DFT results

According to r2SCAN, orthorhombic SiO2 in #33 has a largest squared coupling factor of the longitudinal thickness mode of 1.8 %, a d_33,max of 2.8 pC/N, a highest longitudinal piezoelectric stress constant of 0.21 C/m2, a maximum effective transverse piezoelectric coefficient e31,f of 0.14 C/m2, a piezoelectric voltage coefficient g_33 along the direction of its maximum of 80.0 mV m/N and a maximum piezoelectric energy-harvesting FOM (e31,f)²/(ε_0ε_r) of 0.6 GPa.
At the r2SCAN level, trigonal Al7YN8 in #156 shows a largest squared coupling factor of the longitudinal thickness mode of 7.6 %, a d_33,max of 6.5 pC/N, a highest longitudinal piezoelectric stress constant of 1.53 C/m2, a maximum effective transverse piezoelectric coefficient e31,f of 1.08 C/m2, a piezoelectric voltage coefficient g_33 along the direction of its maximum of 65.8 mV m/N and a maximum piezoelectric energy-harvesting FOM (e31,f)²/(ε_0ε_r) of 12.5 GPa.